Calculated properties

DFT (LDA) gives 2D SnS (monolayer, SnS prototype) (at -4% biaxial strain, in a form that is relaxed from a start with the two planes slid opposite ways, and the metals close together between the chalcogens, on the polar form's lattice) (remark: not checked against measurements; the gap closes, so it's sensitive to the k-mesh; it has no polar well) an energy relative to the polar form of 577.46 meV per 4-atom cell.
ωB97M-V/SMD//B3LYP-D4 gives the first transition state in the aqueous cleavage of the Si-Ge bond of SiH2(GeH3)-GeH3 (a cluster model of SiGe) by OH⁻ (1 further explicit water, etchant at 1 mol/L, associative path; at this point: Si-O forms) a Si-Ge Wiberg bond order (bond to the leaving group) of 0.99, an intrinsic atomic orbital charge on the central Si of 0.35 e, an intrinsic atomic orbital charge on the leaving Ge of 0.22 e and a Si-O Wiberg bond order (forming bond) of 0.11.
DFT-HSE06 gives a palladium-for-aluminum substitution in monoclinic ordered In0.125Al0.875N (No. 8) (ordered alloy, Wyckoff position 2a, coordinated by 4 N at an average distance of 1.91 Å) a zero phonon line (electron capture at charge 0) of 2.42 eV, a relaxation energy (electron capture at charge 0) of 0.53 eV, a mean phonon energy (electron capture at charge 0) of 80 meV, a lower bound on the Huang Rhys factor (electron capture at charge 0) of 6.6, a classical barrier to nonradiative capture (electron capture at charge 0) of 1.71 eV and an emission peak if radiative (electron capture at charge 0) of 1.90 eV.
DFT-PBEsol predicts that orthorhombic NiGe (No. 62) (MnP-type phase, cell edges b < a < c, stretched along [010] with zero transverse and shear stresses) (remark: not checked against measurements) has an engineering tensile strain at the peak stress of 15.9 %.